Simulation summary

Crystal	Symmetry	Case	Theory	Remark	Result
TiRh4Zn2Ge	P4/mmm	-	DFT (r2SCAN)	-	lattice constant a 4.208 Å; lattice constant c 6.143 Å
triclinic CuWO4	P-1	Ir substituting for Cu, 1 in 4	DFT (PBEsol)	not the ground state	lattice constant a 4.592 Å; lattice constant b 4.940 Å; lattice constant c 5.699 Å; mean distance from the doped site to its 4 nearest neighbours 1.984 Å; change in volume per atom -2.574 %
antimony(III) sulfide (Sb2S3)	#2	Se_S (site 1 of 6), sublattice concentration 1/24	r2SCAN+D3(BJ)	-	lattice constant a 6.207 Å; lattice constant b 8.869 Å; lattice constant c 10.76 Å; mean distance from the doped site to its 2 nearest neighbours 2.588 Å; change in volume per atom 0.734 %
FeAsSb	P2/m	-	DFT (r2SCAN)	-	lattice constant a 5.542 Å; lattice constant b 3.032 Å; lattice constant c 6.266 Å; density 7.973 g/cm³; mean distance to the nearest neighbour 2.455 Å; mean distance from Sb to its 4 nearest neighbours 2.560 Å
intermetallic Rh9Co2Zn	#123	-	DFT (r2SCAN)	-	lattice constant a 3.765 Å; lattice constant c 11.32 Å
gold indium bismuth antimonide Au3In3BiSb2	#156	-	DFT (r2SCAN)	-	lattice constant a 4.653 Å; lattice constant c 12.28 Å
Ti3NbRu3Co	Amm2	Al substituting for Co, 1 in 4	DFT (PBEsol)	-	lattice constant a 3.060 Å; lattice constant b 8.663 Å; lattice constant c 8.645 Å; mean distance from the doped site to its 14 nearest neighbours 2.836 Å; change in volume per atom 1.009 %
strontium copper oxide SrCu2O3	#65	Au_Cu, sublattice concentration 1/12	DFT (r2SCAN)	-	lattice constant a 3.976 Å; lattice constant b 11.54 Å; lattice constant c 3.502 Å; mean distance from the doped site to its 4 nearest neighbours 2.034 Å; change in volume per atom 1.518 %
CZSiS (Cu2ZnSiS4)	#31	Te_Zn, sublattice concentration 1/4	DFT (r2SCAN)	-	lattice constant a 7.444 Å; lattice constant b 6.449 Å; lattice constant c 6.185 Å; mean distance from the doped site to its 4 nearest neighbours 2.814 Å; change in volume per atom 3.605 %
intermetallic Pd6Ag2Cu3	#166	Cd_Pd (next to 3 Ag and 9 Pd), 5.56% Cd-doped	DFT (r2SCAN)	-	lattice constant a 2.768 Å; lattice constant c 72.52 Å; mean distance from the doped site to its 12 nearest neighbours 2.814 Å; change in volume per atom 0.783 %
PdTl2Cl6	Fm-3m	-	DFT (PBEsol)	-	lattice constant a 9.662 Å
Ta3WS7Se	#8	Br_S (site 2 of 7), sublattice concentration 1/21	r2SCAN+D3(BJ)	-	lattice constant a 5.720 Å; lattice constant b 3.302 Å; lattice constant c 24.78 Å; mean distance from the doped site to its 3 nearest neighbours 2.656 Å; change in volume per atom 0.767 %